Calculated properties

[r²SCAN on r²SCAN+rVV10 geometries] non-crystalline SiO₂ carrying 4.1 Si-CH₃ terminations per nm² of surface, surface Si atom (bonded to 2 O and C, and to Cl of the adsorbate; 1.9 Å below the adsorbate-free surface's top heavy atom) beside reacted HfCl4 (split into Cl3Hf (on O) and Cl (on Si)), surface concentration Γ = 0.69 nm⁻² (remark: one small patch, and a learned potential made the glass; other products may be lower): Bader charge on Si in the ground state = 3.05 e, QTAIM charge of Si in the presence of the core hole, including the hole's charge = 2.73 e
[r²SCAN on r²SCAN+rVV10 geometries] bare Pnma-NiSi(010) (shortest cell edge along b), surface Si atom (bonded to 4 Ni and Si, and to O of the adsorbate; 0.1 Å above the adsorbate-free surface's top heavy atom; one of 2 alike) beside intact adsorbed O3, surface concentration Γ = 0.89 nm⁻² (remark: the thin slab distorts; the surface is metastable, as it has a lower form; at best metastable, as a reacted form is lower): Bader charge on Si in the ground state = 1.02 e, QTAIM charge of Si in the presence of the core hole, including the hole's charge = 0.37 e
[r²SCAN on r²SCAN+rVV10 geometries] clean Si-Co-Si trilayer-terminated CoSi₂(111), Si atom (in Cl2Si; bonded to 2 Cl, and to Co and Si of the surface) of reacted SiHCl3 (split into Cl2Si (on Co and Si), H (on Si) and Cl (on Co and Si)), surface concentration Γ = 0.91 nm⁻² (remark: other products may be lower): Bader charge on Si in the ground state = 1.86 e, QTAIM charge of Si in the presence of the core hole, including the hole's charge = 1.02 e, adsorbate's uptake of Bader electrons in response to core ionisation (overstates the charge transfer) = 1.37
[r²SCAN on r²SCAN+rVV10 geometries] p(2×2) asymmetric-dimer reconstruction of clean Si(100), surface Si atom (bonded to 3 Si, and to O of the adsorbate; 0.2 Å below the adsorbate-free surface's top heavy atom) beside reacted Si(OEt)4 (split into C6H15O3Si (on Si) and C2H5O (on Si)), surface concentration Γ = 0.85 nm⁻² (remark: other products may be lower): Bader charge on Si in the ground state = 0.85 e, QTAIM charge of Si in the presence of the core hole, including the hole's charge = -0.17 e